First-principles data

Crystal & System & Theory & Remark & Result \\
\hline
CN adsorbed on the η2-phase CuAl (001) surface, Al/Cu-terminated, in the b < c < a cell setting & surface cell area 1.23 nm² & RPBE//rev-vdW-DF2 & not checked against measurements & mean energy of formation per adspecies at a surface density of 0.8 nm⁻², relative to CH$_{4}$(g), NH$_{3}$(g) and H$_{2}$(g) 2.33 eV; mean energy of formation per adspecies at a surface density of 4.1 nm⁻², relative to CH$_{4}$(g), NH$_{3}$(g) and H$_{2}$(g) 2.49 eV \\
CH$_{3}$O adlayer on Al-terminated Ni$_{2}$Al$_{3}$(10$\bar{1}$1) & surface cell area 1.21 nm² & rev-vdW-DF2 & not checked against measurements; the surface itself rearranges & mean energy of formation per adspecies at a surface density of 8.3 nm⁻², relative to CH$_{4}$(g), H$_{2}$O(g) and H$_{2}$(g) -0.41 eV; mean energy of formation per adspecies at a surface density of 9.1 nm⁻², relative to CH$_{4}$(g), H$_{2}$O(g) and H$_{2}$(g) -0.34 eV; mean energy of formation per adspecies at a surface density of 10.8 nm⁻², relative to CH$_{4}$(g), H$_{2}$O(g) and H$_{2}$(g) -0.15 eV \\